Task: estimate the r2SCAN+rVV10 result for a (100)-oriented surface of monoclinic Pd5P8S2 in P21/c.
Answer: ionization energy 5.63 eV

Q: What does r2SCAN meta-GGA give for cubic Zr8ON7 in Fm-3m?
A: The mean atomic volume is 12.1 Å3/atom.